gas-phase ligand exchange Pt(CH3)3Cp + AlH3 → PtH(CH3)3 + AlH2Cp by ωB97X-D3(BJ) (remark: a species has a lower, rearranged form) → length of the newly formed Pt–H bond in the first product 1.64 angstrom, MBO of the newly formed Pt–H bond in product 1 0.82, Hirshfeld partial charge on the Pt atom of the first product 0.46 e
vapor-phase ligand metathesis of PtF6 with AlH(CH3)2 giving PtHF5 and Al(CH3)2F by ωB97X-D3(BJ) (remark: a species has a lower, rearranged form) → length of the newly formed Pt–H bond in the first product 1.54 angstrom, MBO of the newly formed Pt–H bond in product 1 0.87, Hirshfeld partial charge on the Pt atom of the first product 0.90 e
gas-phase ligand exchange Pt(CH3)3Cp + AlH3 → PtH(CH3)2Cp + AlH2(CH3) by ωB97X-D3(BJ) → length of the newly formed Pt–H bond in the first product 1.54 angstrom, MBO of the newly formed Pt–H bond in product 1 0.86, Hirshfeld partial charge on the Pt atom of the first product 0.42 e, d(Al–C) of the new bond in the second product 1.95 angstrom, Mayer bond order of the new Al-C bond in the second product 1.07, Hirshfeld charge of the aluminum atom in the second product 0.52 e